Q: What does DD-PBE0 give for low-density amorphous InGaZnO4 (mass density 5.53 g/cm³) containing an H_i defect (sample #6, 168 atoms) (remark: a learned potential made the glass; the activation energy is too high, to judge by measurements)?
A: The percolation barrier for migration, referenced to the deepest site, charge +1 is 1.38 eV.